{"formula": "initially bare bixbyite In2O3(111), after adsorbing 0.6 HCl per nm²", "case": "1.78 nm² cell", "xc": "r2SCAN+rVV10", "highest occupied energy level of the slab with respect to vacuum [eV]": -6.47, "conduction band minimum of the slab relative to vacuum [eV]": -5.05}